Computed values

aqueous [CuF(H2O)2], T-shaped, singlet by B3LYP-D4/C-PCM with no outer waters -> bond length from Cu to F 1.858 Å, shortest bond length from Cu to water 1.955 Å, longest bond length from Cu to water 2.493 Å